r2SCAN gives SnInZn$_2$Ba in P4/nmm, No. 129 an imaginary part of the interband dielectric function at 0.5 eV of 30, an imaginary part of the interband dielectric function at 0.75 eV of 19, an imaginary part of the interband dielectric function at 1 eV of 15, an imaginary part of the interband dielectric function at 1.25 eV of 17, an imaginary part of the interband dielectric function at 1.5 eV of 19 and an imaginary part of the interband dielectric function at 2 eV of 20. r2SCAN+rVV10 predicts that LiGaBr4 in P21/c has a volume of 28 Å³ per atom. r2SCAN gives NdNi2Ge2 in I4/mmm a ⟨q$_{Bader}$⟩(Nd) of 1.58 e, a ⟨q$_{Bader}$⟩(Ni) of -0.33 e and a ⟨q$_{Bader}$⟩(Ge) of -0.46 e. r2SCAN + spin-orbit coupling gives ordered In$_{0.2}$Ga$_{0.8}$I in Immm, No. 71 a VB spin splitting of 0.00 meV, a coefficient α of the SOC-induced valence-band spin splitting of 0.00 eV Å, a spin-orbit-induced spin splitting in the conduction band of 0.00 meV and a spin-splitting strength α in the conduction band of 0.00 eV Å. r2SCAN predicts that Sn$_2$Y in Cmcm, No. 63 has a spectral extent of optical hyperbolicity of 0.00 eV and an average interband dielectric loss factor ε″ over the 800–2500 nm band of 37. r2SCAN predicts that In$_4$AgZr$_5$ in P4/mmm, No. 123 has a shear modulus of elasticity of 51.5 GPa, a modulus of elasticity of 132 GPa, a Poisson coefficient of 0.28, a density ρ of 7.91 g/cc, a bulk modulus of elasticity of 102 GPa and an A$_U$ of 0.66. r2SCAN shifted to the HSE06 gap gives ordered Ba$_{0.5}$Sr$_{1.5}$Ge in Pmc2$_1$, No. 26 a calculated absorption threshold measured from the band-gap energy of 0.05 eV, a direct-transition absorption onset at α = 10 × 10⁴ cm⁻¹ of 1.47 eV, a coefficient of direct absorption for 589 nm light of 55 per μm and a limiting efficiency of a 0.5-micrometre-thick solar cell based on the direct absorption spectrum of 14.9 %. r2SCAN predicts that Nb2Rh5Al in Pbam has a calculated band-gap energy of 0.0 eV.